Formula, Case, Theory, Remark, Result
a-InGaZnO (In:Ga:Zn = 10:1:1), "O atom (bonded to 3 In and 1 Ga at 1.88 to 2.23 Å), defect-free, melt-quenched sample 4", r2SCAN with semicore states, such values missed their lab check; a learned potential made the glass, C_Q (e²qQ/h) of ¹⁷O -2.95 MHz
a-InGaZnO (In:Ga:Zn = 4:1:1), "O atom (bonded to 3 In and 1 Zn; 3.05 Å from the defect) at an O vacancy holding one H (charge -1; as H on metal; the missing O was bonded to 3 In and 1 Ga; nearest metals In at 1.6 Å, In at 1.7 Å, In at 2.5 Å, In at 3.3 Å and In at 3.4 Å)", DFT-r2SCAN, "such values missed their lab check; a learned potential made the glass; it may ionize in a larger cell; metals trap two of the electrons, and in HSE06 such forms are almost never as stable as charge +1", C_Q (e²qQ/h) of ¹⁷O -2.40 MHz; EFG tensor asymmetry 0.63
amorphous In-Ga-Zn oxide (In:Ga:Zn = 1:1:2), "O atom (bonded to 2 In and 2 Zn; 3.20 Å from the defect) at an O vacancy holding one H (charge +1; as H on metal; the missing O was bonded to 2 In and 2 Zn; nearest metals In at 1.9 Å, Zn at 2.5 Å, In at 2.6 Å, Zn at 3.0 Å and Zn at 3.4 Å)", DFT-r2SCAN, such values missed their lab check; a learned potential made the glass, C_Q (e²qQ/h) of ¹⁷O -0.88 MHz; EFG tensor asymmetry 0.69
a-InGaZnO (In:Ga:Zn = 1:3:6), "O atom (neighbours Ga at 1.82 Å (which has 4 O), Zn at 1.95 Å (4 O), Zn at 1.99 Å (4 O); 2.77 Å from the defect) at an O vacancy (charge +2; the missing O was bonded to 1 In, 2 Ga and 1 Zn; nearest metals Zn at 2.3 Å, In at 2.6 Å, Ga at 2.8 Å, Ga at 2.9 Å and Ga at 3.1 Å)", DFT-r2SCAN, "such values missed their lab check; a learned potential made the glass; the sign means little, as η is near 1", C_Q (e²qQ/h) of ¹⁷O -3.43 MHz; EFG tensor asymmetry 0.95
a-GaZnO (Ga:Zn = 1:1), "O atom (bonded to 1 Ga and 2 Zn; 1.52 Å from the defect) at interstitial H (charge +1; as a hydroxyl; nearest metals Ga at 2.4 Å, Ga at 2.5 Å, Ga at 2.5 Å, Zn at 2.6 Å and Zn at 2.7 Å)", HSE06 on r2SCAN geometries, such values missed their lab check; a learned potential made the glass, C_Q (e²qQ/h) of ¹⁷O 3.69 MHz
a-InGaZnO (In:Ga:Zn = 2:1:3), "O atom (bonded to 3 In and 1 Zn; 2.91 Å from the defect) at interstitial H (charge -1; as a hydroxyl; nearest metals Zn at 2.4 Å, Ga at 2.5 Å, In at 2.7 Å, In at 2.7 Å and In at 2.7 Å)", HSE06 on r2SCAN geometries, "such values missed their lab check; a learned potential made the glass; metals trap two of the electrons, and in HSE06 such forms are almost never as stable as charge +1; includes a lasting rearrangement of the glass", C_Q (e²qQ/h) of ¹⁷O 3.07 MHz
a-InGaO (In:Ga = 2:1), "O atom (bonded to 2 In and 2 Ga at 1.89 to 2.23 Å), defect-free, melt-quenched sample 2", r2SCAN with semicore states, such values missed their lab check; a learned potential made the glass, C_Q (e²qQ/h) of ¹⁷O -1.57 MHz
a-InGaO (In:Ga = 3:1), "O atom (bonded to 3 In and 1 Ga; to 2 In and 1 Ga without the defect; 3.60 Å from the defect) at an O vacancy holding one H (charge -1; as H on metal; the missing O was bonded to 4 In; nearest metals Ga at 1.6 Å, In at 2.2 Å, In at 2.3 Å, In at 2.6 Å and In at 3.7 Å)", DFT-r2SCAN, "such values missed their lab check; a learned potential made the glass; it may ionize in a larger cell; metals trap two of the electrons, and in HSE06 such forms are almost never as stable as charge +1", C_Q (e²qQ/h) of ¹⁷O -2.31 MHz; EFG tensor asymmetry 0.78
a-InGaZnO (In:Ga:Zn = 2:2:1), "O atom (bonded to 1 Ga and 3 Zn; 3.99 Å from the defect) at interstitial H (charge +1; as a hydroxyl; nearest metals Ga at 2.5 Å, Zn at 2.6 Å, In at 2.8 Å, In at 2.8 Å and In at 3.0 Å)", LAK on r2SCAN geometries, such values missed their lab check; a learned potential made the glass, C_Q (e²qQ/h) of ¹⁷O -1.90 MHz
a-InGaZnO (In:Ga:Zn = 5:1:3), "O atom (bonded to 2 In and 2 Zn; to 2 In and 1 Zn without the defect; 3.08 Å from the defect) at interstitial H (charge +1; as a hydroxyl; nearest metals Zn at 2.6 Å, In at 2.8 Å, Zn at 2.8 Å, In at 2.9 Å and Ga at 3.0 Å)", LAK on r2SCAN geometries, such values missed their lab check; a learned potential made the glass; includes a lasting rearrangement of the glass, C_Q (e²qQ/h) of ¹⁷O -2.95 MHz
amorphous In-Zn oxide (In:Zn = 1:5), "O atom (bonded to 1 In and 3 Zn; 2.78 Å from the defect) at an O vacancy (charge +2; the missing O was bonded to 4 Zn; nearest metals Zn at 2.0 Å, Zn at 2.4 Å, Zn at 2.4 Å, Zn at 2.5 Å and Zn at 3.2 Å)", DFT-r2SCAN, such values missed their lab check; a learned potential made the glass; includes a lasting rearrangement of the glass, C_Q (e²qQ/h) of ¹⁷O -2.32 MHz; EFG tensor asymmetry 0.61
InGaZnO4 in the amorphous phase, "O atom (bonded to 2 In and 2 Zn at 1.93 to 2.25 Å), defect-free, melt-quenched sample 7", DFT-r2SCAN, such values missed their lab check; a learned potential made the glass, C_Q (e²qQ/h) of ¹⁷O 1.84 MHz; EFG tensor asymmetry 0.42
a-InGaZnO (In:Ga:Zn = 1:3:2), "O atom (bonded to 1 In, 1 Ga and 1 Zn; to 1 In, 2 Ga and 1 Zn without the defect; 3.14 Å from the defect) at an O vacancy holding one H (charge +1; as H on metal; the missing O was bonded to 1 In, 1 Ga and 1 Zn; nearest metals Zn at 1.7 Å, Ga at 2.0 Å, In at 2.6 Å, Ga at 3.1 Å and Ga at 3.2 Å)", HSE06 on r2SCAN geometries, such values missed their lab check; a learned potential made the glass, C_Q (e²qQ/h) of ¹⁷O -2.94 MHz
a-InGaZnO (In:Ga:Zn = 3:1:2), "O atom (bonded to 1 In, 2 Ga and 1 Zn; 3.10 Å from the defect) at an O vacancy (charge 0; the missing O was bonded to 2 In and 1 Ga; nearest metals In at 1.5 Å, In at 1.6 Å, Ga at 2.9 Å, Ga at 3.1 Å and In at 3.4 Å)", LAK on r2SCAN geometries, "such values missed their lab check; a learned potential made the glass; it may ionize in a larger cell; includes a lasting rearrangement of the glass; the sign means little, as η is near 1", C_Q (e²qQ/h) of ¹⁷O 3.98 MHz
amorphous In-Zn oxide (In:Zn = 1:1), "O atom (bonded to 3 In at 2.02 to 2.27 Å), defect-free, quenched sample 2", LAK on r2SCAN geometries, such values missed their lab check; a learned potential made the glass, C_Q (e²qQ/h) of ¹⁷O 5.68 MHz
a-InGaZnO (In:Ga:Zn = 4:2:3), "O atom (bonded to 3 In and 1 Zn; 2.14 Å from the defect) at interstitial H (charge -1; as a hydroxyl; nearest metals Zn at 2.3 Å, Zn at 2.3 Å, Zn at 2.5 Å, In at 2.7 Å and In at 3.1 Å)", LAK on r2SCAN geometries, "such values missed their lab check; a learned potential made the glass; it may ionize in a larger cell; metals trap two of the electrons, and in HSE06 such forms are almost never as stable as charge +1", C_Q (e²qQ/h) of ¹⁷O 2.12 MHz
a-InGaZnO (In:Ga:Zn = 3:1:1), "O atom (bonded to 2 Ga and 1 Zn; 3.61 Å from the defect) at an O vacancy (charge 0; the missing O was bonded to 2 In and 2 Zn; nearest metals In at 1.7 Å, Zn at 2.1 Å, In at 2.2 Å, Zn at 2.6 Å and Ga at 3.2 Å)", DFT-r2SCAN, such values missed their lab check; a learned potential made the glass, C_Q (e²qQ/h) of ¹⁷O 4.96 MHz; EFG tensor asymmetry 0.14
a-InGaO (In:Ga = 1:1), "O atom (bonded to 2 In and 1 Ga at 1.85 to 2.12 Å), defect-free, melt-quenched sample 3", HSE06 on r2SCAN geometries, such values missed their lab check; a learned potential made the glass, C_Q (e²qQ/h) of ¹⁷O 6.35 MHz
a-InGaZnO (In:Ga:Zn = 2:1:1), "O atom (bonded to 1 In, 1 Ga and 1 Zn; 2.91 Å from the defect) at an O vacancy holding one H (charge -1; as H on metal; the missing O was bonded to 1 In and 2 Ga; nearest metals Ga at 1.9 Å, In at 2.0 Å, Ga at 2.7 Å, Zn at 3.1 Å and Zn at 3.3 Å)", LAK on r2SCAN geometries, "such values missed their lab check; a learned potential made the glass; it may ionize in a larger cell; metals trap two of the electrons, and in HSE06 such forms are almost never as stable as charge +1", C_Q (e²qQ/h) of ¹⁷O 4.94 MHz
a-InGaZnO (In:Ga:Zn = 5:1:6), "O atom (bonded to 2 In and 1 Zn at 1.92 to 2.14 Å), defect-free, melt-quenched sample 4", HSE06 on r2SCAN geometries, such values missed their lab check; a learned potential made the glass, C_Q (e²qQ/h) of ¹⁷O 4.88 MHz
Ga2O3 in the amorphous phase, "O atom (bonded to 3 Ga; to 4 Ga without the defect; 2.60 Å from the defect) at an O vacancy (charge 0; the missing O was bonded to 3 Ga; nearest metals Ga at 1.7 Å, Ga at 1.9 Å, Ga at 3.1 Å, Ga at 3.2 Å and Ga at 3.7 Å)", DFT-r2SCAN, such values missed their lab check; a learned potential made the glass; includes a lasting rearrangement of the glass, C_Q (e²qQ/h) of ¹⁷O 6.50 MHz; EFG tensor asymmetry 0.21
a-GaZnO (Ga:Zn = 1:2), "O atom (bonded to 2 Ga and 2 Zn; 3.11 Å from the defect) at interstitial H (charge -1; as a hydroxyl; nearest metals Ga at 2.3 Å, Zn at 2.3 Å, Zn at 2.4 Å, Zn at 2.6 Å and Zn at 2.7 Å)", LAK on r2SCAN geometries, "such values missed their lab check; a learned potential made the glass; metals trap two of the electrons, and in HSE06 such forms are almost never as stable as charge +1; includes a lasting rearrangement of the glass; the sign means little, as η is near 1", C_Q (e²qQ/h) of ¹⁷O 3.47 MHz
a-InZnO (In:Zn = 1:3), "O atom (bonded to 2 In and 2 Zn; 3.19 Å from the defect) at an O vacancy holding one H (charge +1; as H on metal; the missing O was bonded to 2 In and 1 Zn; nearest metals Zn at 1.8 Å, In at 2.1 Å, Zn at 2.7 Å, In at 2.7 Å and Zn at 2.9 Å)", LAK on r2SCAN geometries, "such values missed their lab check; a learned potential made the glass; includes a lasting rearrangement of the glass; the sign means little, as η is near 1", C_Q (e²qQ/h) of ¹⁷O 1.60 MHz
a-InGaZnO (In:Ga:Zn = 1:2:1), "O atom (bonded to 2 In, 1 Ga and 1 Zn; 3.13 Å from the defect) at an O vacancy (charge +2; the missing O was bonded to 1 In and 2 Ga; nearest metals In at 1.8 Å, Ga at 2.1 Å, Ga at 2.9 Å, Zn at 3.2 Å and Ga at 3.3 Å)", HSE06 on r2SCAN geometries, such values missed their lab check; a learned potential made the glass, C_Q (e²qQ/h) of ¹⁷O 2.25 MHz
amorphous In2O3, "O atom (bonded to 3 In; to 4 In without the defect; 2.83 Å from the defect) at interstitial H (charge +1; as a hydroxyl; nearest metals In at 2.5 Å, In at 2.6 Å, In at 2.7 Å, In at 2.7 Å and In at 2.7 Å)", HSE06 on r2SCAN geometries, such values missed their lab check; a learned potential made the glass, C_Q (e²qQ/h) of ¹⁷O 2.71 MHz
a-InGaZnO (In:Ga:Zn = 1:1:4), "O atom (bonded to 2 In and 2 Zn at 2.03 to 2.18 Å), defect-free, melt-quenched sample 2", HSE06 on r2SCAN geometries, such values missed their lab check; a learned potential made the glass, C_Q (e²qQ/h) of ¹⁷O -2.28 MHz